First-principles data

bare TiN(100), surface Ti atom (bonded to 5 N, and to Cl of the adsorbate; 0.1 Å above the adsorbate-free surface's top heavy atom; one of 2 alike) beside the adsorbed product of the step MoO2Cl* → MoO2* + Cl* (earlier: MoO2Cl2 dissociates at its bond to Cl), coverage 0.86 per nm²; PBEsol ΔSCF on r2SCAN+rVV10 geometries (remark: its lab check passed, but had no case like this; the product may have lower forms); core-level Ti 2p3/2 binding-energy shift (relative to the substrate's own line) 0.52 eV
clean (001) face of TiSi2 in the C54 structure, surface Ti atom (bonded to H and 7 Si, and to C and Al of the adsorbate; 0.1 Å above the adsorbate-free surface's top heavy atom) beside reacted AlMe2Cl (inserted into a surface bond), coverage 0.64 per nm²; RPBE ΔSCF on r2SCAN+rVV10 geometries (remark: its lab check passed, but had no case like this; the thin slab distorts; the surface is metastable, as it has a lower form; other products may be lower); core-level Ti 2p3/2 binding-energy shift (relative to the substrate's own line) 0.54 eV